Simulation summary

Crystal  Space group  System  Theory  Remark  Computed energy band gap [eV]  experiment
SnTi2S2Se4  P3m1  -  HSE06  doubtful  0.38  -
Hg₄Cd₂S₃Se₃  Cm  -1.6% equibiaxial strain in (100)  HSE06  -  0.54  -
Sn₃NbS₂Se₆  P3m1  -  r2SCAN+rVV10  -  0.00  -
orthorhombic CoMnSi  -  [010] axis strained uniaxially by -2%  PBEsol+DMFT  -  0.00  -
SnSrCs₂GeTe₄  Cm  fixed Cs₂SrSnGeSe₄ cell  mBJ  -  1.14  -
Ba₄SO₃  P4̄3m  -  MS-B86bl  -  2.84  -
InCu₂U₂  P4/mbm  -  HSE06  not the ground state  0.00  -
V2Ir  I4/mmm  -  HSE12s  -  0.00  V2Ir (phase not stated): band gap 0 eV (a metal, no gap)
Al₃CoW₂  R3̄m  -  HSE06  -  0.00  -
CdI₃  C2  -  rev-vdW-DF2  -  1.83  -
Ag₃Ni₂Y₃  P6̄2m  +2% biaxial strain in (0001), no Poisson relaxation  MS1  -  0.00  -
EuIn2  Imma  -  r2SCAN  -  0.00  -
CoTaSi  F4̄3m  -  PBEsol+DMFT  -  1.15  -
SnInNi₃S₂  R3̄m  +1.5% biaxial strain in (0001), no Poisson relaxation  HSE06  -  0.00  -
ordered Hf₀.₇₅Zr₀.₂₅O₂  P4̄m2  -3% equibiaxial strain in (001)  HSE06@PBE  -  6.44  -
La2PdCdSb2O2  P-4m2  -  HSE06  -  0.00  -
Sb₂InSn  P4/mmm  -3% equibiaxial strain in (001)  r2SCAN-L  -  0.00  -
MoVSnS₆  P3m1  P = 3 GPa  HSE06  -  0.00  -
HP2-SiS2  P21/c  -  TPSS  -  3.00  -
Al₃InBAs₅  Cm  -  HSE06  -  1.39  -
MAX-phase GaTi₂N  -  [0001] axis strained uniaxially by +0.75%  PBEsol  -  0.00  -
Ta₃NaLi₂O₉  P3̄m1  -  DD-PBE0  -  3.88  -
AuYOS  Cmme  -  GW (G0W0 from r2SCAN)  -  0.90  -
CoCa₈  Fm3̄m  uniaxially strained by +1.5% along [110], zero transverse strain  vdW-DF-C09  -  0.00  -
Hg₆Mg₂S₅Se₃  P3m1  -1.2% equibiaxial strain in (112̄0)  WC  -  0.00  -
VSi₂C₃  Cmc2₁  Cmc21 ordered phase, 44% dissimilar pairs  optB86b-vdW  -  0.00  -
CsGeI2Br  Pmmm  -  optB88-vdW  -  1.69  -
GaAlNBi  Pmn2₁  +3.6% biaxial strain in (010), no Poisson relaxation  rev-vdW-DF2  -  0.00  -
Ru₂P₂SeS  P2₁  -  r2SCAN  -  0.52  -
V₂MgP₂O₁₀  C2/m  [010] axis strained uniaxially by -1%  HSE06  -  3.65  -
Co₄Sc₅Sb  P4/mmm  alternating spin-up and spin-down (110) planes  HSE06  -  0.00  -
MgCd4S3Te2  R3m  -  TASK  -  1.55  -